Simulation summary

Calculations on TlBaCaY(C2O4)4·8H2O [I-4, tetragonal] with HSE yield a computed energy band gap of 4.50 eV.
With r²SCAN, we obtain for WAl [P4/nmm, tetragonal] a magnetic moment per atom of 0.00 μB/atom.
Calculations on Hf2ZrCN2 [C2/c, monoclinic] with r²SCAN yield a r²SCAN adsorption energy of CO of -1.13 eV.
Calculations on ThCo [Pm-3m, cubic] with r²SCAN yield a bulk modulus of 85 GPa.
With r2SCAN+rVV10, we obtain for KMgTeCl [P21/c, monoclinic] a calculated density of 3.15 g/cm3, an energy above the convex hull of competing phases of 11 meV atom⁻¹ and an E_coh per atom of 3.28 eV per atom.
Calculations on Sr4Ga6O12(O2) [R3] with HSE yield a formation energy from the elements of -2.25 eV per atom.
Calculations on Zn26PtO27 [I4/mmm, tetragonal] with r2SCANh yield a magnetic moment per atom of 0.00 μB/atom.
Calculations on V7(BO3)8 [P1, triclinic] with r2SCAN+U yield a bulk modulus of 155 GPa.
Calculations on the Li2Ni2Al3(001) surface [I4/mmm, tetragonal] (spin-restricted) with r²SCAN yield a surface formation energy of 0.39 J/m².
Calculations on TiVO4 [I41md] with r2SCAN+U (remark: the magnetic order is undecided) yield an energy advantage of parallel spin alignment over the best alternative arrangement of 1 meV per magnetic atom.
With r²SCAN, we obtain for Sc3Hf2Hg2B8 [P-3m1] a modulus of elasticity in shear of 69 GPa and a modulus of elasticity of 180 GPa.
With r²SCAN, we obtain for BaCaCdGa2GeO8 [P3, trigonal] a formation energy from the elements of -2.27 eV per atom.
Calculations on LiYH4 [I41/a] with r²SCAN yield a formation energy from the elements of -0.56 eV per atom.
With an optimally tuned hybrid with spin-orbit coupling, we obtain for Ti3GeO8 [P-4m2, tetragonal] a computed energy band gap of 3.98 eV.
With HSE, we obtain for H-LaBO3 a computed minimum vertical gap between the valence and conduction bands of 6.59 eV.
With r²SCAN, we obtain for Fe3Ni9Zn2P7 [P-6, hexagonal] a cell volume per atom of 11.6 Å³ per atom.
Calculations on Ba2B2O5 [P21/c, monoclinic] with r²SCAN yield a formation energy from the elements of -2.97 eV per atom.
Calculations on Fe3Zn [P42/mcm, tetragonal] with r²SCAN yield a magnetic moment per atom of 1.95 μB/atom.
Calculations on rutile IrO2 with r²SCAN yield a magnetic moment per atom of 0.00 μB/atom.
Calculations on Mg3GeS4 [Pm-3m, cubic] with r2SCAN+rVV10 yield a calculated density of 3.16 g/cm3, an energy above the convex hull of competing phases of 63 meV atom⁻¹, an E_coh per atom of 4.03 eV per atom and a total DOS at the Fermi energy of 0.00 per eV per atom.
Calculations on BeSiN2 [Pmc21, orthorhombic] with HSE06 with spin-orbit coupling where it matters, over all directions yield an electron effective mass m* of 0.44 m₀.
With r2SCAN+rVV10, we obtain for Zn11PdTe8Se4 [P1, triclinic] a bulk modulus of 55 GPa.
Calculations on Cd16TeS15 [Im-3m, cubic] with r2SCAN+rVV10 yield a calculated density of 6.10 g/cm3, an energy above the convex hull of competing phases of 59 meV atom⁻¹ and an E_coh per atom of 2.90 eV per atom.
With r²SCAN, we obtain for Na3GaO3 [P21/c, monoclinic] a modulus of elasticity in shear of 25 GPa and a modulus of elasticity of 65 GPa.